DFT results

formula	case	method	remark	increase in s-electron count within the atomic sphere relative to the same atom without the defect
a-InGaZnO4 cooled at a rate of 3 × 10¹² K/s	In atom (with a share of the trapped electrons; neighbours O at 2.09, 2.22, 2.32 and 2.33 Å; nearest metal Zn at 2.49 Å; 3.37 Å from the defect) at interstitial H (charge -1; as a hydroxyl; nearest metals Ga at 2.3 Å, Zn at 2.5 Å, Zn at 2.6 Å, In at 3.0 Å and Zn at 3.1 Å)	r2SCAN meta-GGA	a learned potential made the glass; it may ionize in a larger cell; metals trap two of the electrons, and in HSE06 such forms are almost never as stable as charge +1	0.25